r²SCAN gives the neutral Te vacancy (V_Te) (site 2 of 6) in a sheet of ScBiSb2Te6 (supercell of 20 atoms) a thickness excluding van der Waals radii of 7.314 Å, an average outward relaxation of the first-neighbor shell around the defect of -0.016 Å and a maximum atomic displacement in the host lattice of 0.279 Å. GGA-PBE gives NbVC (P3m1) a formation energy from the elements of -0.48 eV per atom. GGA-PBE gives FeCo3 (Fm-3m, cubic) a bulk elastic modulus of 196 GPa. GGA-PBE predicts that the (001) surface of AuIn2Sn2 (C2/m) (19.1 Å film) has a work function Φ of 3.96 eV. GGA-PBE gives the (010) surface of monoclinic LiYO2 (P21/c) (15.2 Å film) an electron affinity (EA) of 1.48 eV. GGA-PBEsol predicts that a (001)-oriented surface of δ′-Ti2N (I41/amd, tetragonal) (8.8 Å thick film) has an E_surf of 2.14 J/m2. GGA-PBEsol predicts that a (010)-oriented surface of GeSi2N4 (P21/m, monoclinic) (5.9 Å thick film) has an E_surf of 2.50 J/m2. GGA-PBEsol gives RhCu5Al6 (Pmmm, orthorhombic) an a-axis lattice constant of 2.998 Å, a b-axis length of 6.022 Å and a unit cell dimension c of 8.594 Å. GGA-PBEsol predicts that a (100)-oriented surface of Ta2O5 (Cmmm, orthorhombic) (7.7 Å thick film) has an ionization potential of 6.50 eV. RPBE predicts that a (100)-oriented surface of rocksalt GeTe (18.0 Å thick film) (remark: doubtful: it includes the strain energy of another functional's geometry) has an E_surf of 0.02 J/m2. DFT-LDA predicts that the neutral Se vacancy (V_Se) in Sn2S2SeTe (P3m1, trigonal) (supercell of 24 atoms) has a density of states within about 0.4 eV of the Fermi energy of 0.319 states/eV per atom. Experiment gives NiSi (Pnma) a work function of 4.7 eV. GGA-PBE predicts that a (001)-oriented surface of B20 NiSi (P213, cubic) (11.2 Å thick film) has a work function Φ of 4.62 eV.